Computed values

We ran PET-OMat-S (machine-learned potential) on Ta5W2C7 [R-3m, No. 166] (+1.5% biaxial strain in the (0001) plane) and found that its E_strain is 7.710 meV per atom and its direction-averaged in-plane stress σip (positive for tension) is 7.496 GPa. We ran PBE+D3(BJ) on Ga4TeSeS2 [P3m1, No. 156] (+2% uniaxial strain along [1-100]) and found that its E_strain is 2.373 meV per atom and its tension-positive uniaxial stress is 1.613 GPa. We ran GGA-PBE on Al2InGaO6 [P-3m1, No. 164] (-0.8% biaxial strain in the (0001) plane) and found that its E_strain is 1.743 meV per atom and its direction-averaged in-plane stress σip (positive for tension) is -3.112 GPa. We ran GGA-PBEsol on MgZnSe2 [P3m1] (+2.25% uniaxial strain along [0001], other dimensions held) and found that its E_strain is 3.421 meV per atom and its tension-positive uniaxial stress is 2.097 GPa. We ran GGA-PBE on NbWAl10 [P312, No. 149] (-0.75% biaxial strain in the (0001) plane) and found that its E_strain is 1.435 meV per atom and its direction-averaged in-plane stress σip (positive for tension) is -1.944 GPa. We ran GGA-PBEsol on CaBaHfZrO6 [Pm, No. 6] (+3% uniaxial strain along [100], other dimensions held) and found that its E_strain is 7.317 meV per atom and its tension-positive uniaxial stress is 5.716 GPa. When Na2SeO3 [P321] (+2.25% biaxial strain in the (0001) plane) is calculated with PET-OMat-S (machine-learned potential), the E_strain is 4.582 meV per atom and the direction-averaged in-plane stress σip (positive for tension) is 2.050 GPa. We ran GFN1-xTB (tight binding) on Al6As5Sb [P3m1] (+1% biaxial strain in the (0001) plane) and found that its E_strain is 1.669 meV per atom and its direction-averaged in-plane stress σip (positive for tension) is 1.189 GPa. We ran PET-OMat-S (machine-learned potential) on Pb2Sn2TeSSe2 [P4/mmm] (+1.5% biaxial strain in the (100) plane, other dimensions held) and found that its E_strain is 3.871 meV per atom and its direction-averaged in-plane stress σip (positive for tension) is 1.304 GPa. When TaNb7C8 [P2/m, No. 10] (+1% biaxial strain in the (001) plane) is calculated with PET-OMat-S (machine-learned potential), the E_strain is 3.184 meV per atom and the direction-averaged in-plane stress σip (positive for tension) is 4.473 GPa. We ran MACE-MPA-0+D3(BJ) (machine-learned potential) on MgZnAl4O8 [F-43m, No. 216] (+2.4% biaxial strain in the (001) plane) and found that its E_strain is 8.524 meV per atom and its direction-averaged in-plane stress σip (positive for tension) is 5.778 GPa. We ran LAK on Ga3AsSb2 [I-4m2, No. 119] (+1.5% biaxial strain in the (001) plane) (remark: doubtful) and found that its E_strain is 4.224 meV per atom.